DFT (r2SCAN) gives monoclinic Ge₆Si₅Sn (Pm) a calculated lowest direct band-gap energy E_dir of 0.544 eV.
DFT-PBEsol predicts that tetragonal HfO₆SnSr₂ (I4/m) has a calculated lowest direct band-gap energy E_dir of 4.196 eV.
hybrid DFT (HSE06) gives YInO3 (R32) (on the lattice of YScO3) a calculated lowest direct band-gap energy E_dir of 4.575 eV.
HSE03 gives tetragonal Ba₂O₆TiZr (P4/mmm) (P = 4 GPa) a calculated lowest direct band-gap energy E_dir of 3.700 eV.
PBE0@PBE predicts that tetragonal ordered W₀.₇₅Mo₀.₂₅O₃ (P4) has a calculated lowest direct band-gap energy E_dir of 3.026 eV.
HSE06@PBE predicts that t-O₂Zr (-2% (110) biaxial strain) has a calculated lowest direct band-gap energy E_dir of 6.034 eV. In the lab, O2Zr (tetragonal, P42/nmc) shows a smallest direct gap of 5.87 eV (film, nanostructure, 5 nm layers in Al2O3 nanolaminate, Al2O3 absorption subtracted, optical transmission and reflection).
DFT-PBE gives tetragonal Bi₂O₂Se (I4/mmm) a calculated lowest direct band-gap energy E_dir of 1.517 eV.
HSE06@PBE gives tetragonal O₄SbY (I4₁/amd) a calculated lowest direct band-gap energy E_dir of 4.344 eV.
PBE0 predicts that monoclinic BiS₂Sb₃Te₄ (Cm) has a calculated lowest direct band-gap energy E_dir of 0.764 eV.
PBE+D3(BJ) predicts that trigonal ordered CdSe₀.₅Te₀.₅ (P3m1) has a calculated lowest direct band-gap energy E_dir of 0.220 eV.
BLYP+D3 gives monoclinic ordered Ge₂.₅Si₀.₅N₄ (Pm) (+2.25% strain applied along the [010] axis) a calculated lowest direct band-gap energy E_dir of 2.135 eV.
HSE06@PBE predicts that 3R-InSe (P = 3 GPa) has a calculated lowest direct band-gap energy E_dir of 1.061 eV. Experiment gives InSe (rhombohedral, R3m) at ambient pressure a smallest direct gap of 1.35 eV.